Computed values

According to r2SCAN meta-GGA, monoclinic Ru6Si (P21/m, monoclinic) has an average volume per atom of 13.2 A^3/atom.

At the r2SCAN meta-GGA level, tetragonal La2NbO5 (P4/m, tetragonal) shows an enthalpy of formation of -3.42 eV per atom.

According to r2SCAN+U, hexagonal SrFe4O7 (P63/m, hexagonal) has a compression modulus of 129 GPa.

According to r2SCAN meta-GGA, tetragonal NaMnC (P4/nmm, tetragonal) has a ρ_calc of 3.81 g/cm^3, a formation energy with respect to competing phases of 221 meV per atom, an E_coh of 3.79 eV per atom and a DOS at the Fermi level of 0.08 per eV per atom.

According to r2SCAN meta-GGA, orthorhombic LaTiVN4 (Pna21, orthorhombic) has an average volume per atom of 14.5 A^3/atom.

According to r2SCAN+U, tetragonal LaV3O6 (P42/n, tetragonal) has a max. atomic moment of 1.64 μB, a magnetization of 0.62 T and a FM stabilisation energy against the most favourable competing order of 12.9 meV per magnetic atom.

At the r2SCAN meta-GGA level, monoclinic Ta4Si (P21/m, monoclinic) shows an enthalpy of formation of -0.38 eV per atom.

At the r2SCAN+rVV10 level, orthorhombic Ni4Pd(015) surface (Immm, orthorhombic) shows a work function φ of 4.87 eV.

According to DFT (PBEsol), monoclinic Ba13Nb6Mo10O48 (C2, monoclinic) has a ρ_calc of 6.61 g/cm^3, a formation energy with respect to competing phases of 16 meV per atom and a DOS at the Fermi level of 0.26 per eV per atom.

At the r2SCAN+U level, RbVO2 (Ima2) (remark: not an altermagnet) shows a spin polarisation of the current along its most favourable direction of 0.00 %, a maximum altermagnetic splitting ΔE_max of 0.00 eV and an average AM spin splitting of 0.000 eV.

According to r2SCAN meta-GGA, YIrB (I41md) has an average volume per atom of 16.3 A^3/atom.

At the r2SCAN+U+rVV10 level, MnFe6Sc4GaO18 (P21/c) shows an average volume per atom of 10.8 A^3/atom.

At the r2SCAN meta-GGA level, monoclinic TiGeRuO6 (Pc, monoclinic) shows an enthalpy of formation of -2.10 eV per atom.

At the r2SCAN+rVV10 level, monoclinic Ag2CuPO4 (P21/c, monoclinic) shows a ρ_calc of 6.12 g/cm^3, an E_coh of 4.49 eV per atom and a DOS at the Fermi level of 0.127 per eV per atom.

According to r2SCAN+U+rVV10, monoclinic Mn2Sn2O5 (Pc, monoclinic) has a max. atomic moment of 4.09 μB, a magnetization of 0.00 T and a FM stabilisation energy against the most favourable competing order of -70 meV per magnetic atom.

According to AFQMC on cohesion (against r2SCAN), Mg3SbN (Pm-3m) has an AFQMC correction to E_coh of 0.03 eV per atom.